Computed values

| crystal | system | functional | remark | electric quadrupole coupling constant C_Q of the O-17 nucleus [MHz] |
|---|---|---|---|---|
| a-InGaZnO4 at a low density of 4.75 g/cm³ | O atom (bonded to 1 In and 2 Ga; 3.19 Å from the defect) at interstitial H (charge -1; as a hydroxyl; nearest metals Zn at 2.5 Å, In at 2.7 Å, In at 2.7 Å, Ga at 2.9 Å and Ga at 3.6 Å) | LAK on r2SCAN geometries | such values missed their lab check; a learned potential made the glass; it may ionize in a larger cell; metals trap two of the electrons, and in HSE06 such forms are almost never as stable as charge +1 | 3.88 |